Compound; Space group; Method; Maximum spin moment within an atomic sphere [μ_B]
triclinic Cr1 P1 Se4; P-1; r²SCAN+rVV10; 2.95
monoclinic Cs3 Np1 Sc2 Te6; C2/m; r²SCAN+rVV10; 3.83